First-principles data

| compound | symmetry | functional | result |
|---|---|---|---|
| Cu1 O5 Si2 | #15 | the learned potential PET-MAD, at its own relaxed structure and not DFT's | V0 (MLIP-relaxed structure) 10.63 Å3/atom; formation energy from a machine learning potential at its own optimized geometries -2.302 eV/atom; machine-learned force field energy above the hull of competing phases at MLFF-optimised geometries 141 meV per atom |
| B1 Cu2 H3 S4 | #8 | HSEsol | volume 13.5 Å3/atom |
| Co2 In1 Se2 Te1 | #119 | r²SCAN | mass density 5.64 g cm⁻³; cohesive energy Ec 3.46 eV/atom; density of states at the Fermi level 0.185 per eV per atom |
| cesium sodium copper chloride (Cs2NaCuCl6) | #225 | r²SCAN | volume 27.3 Å3/atom |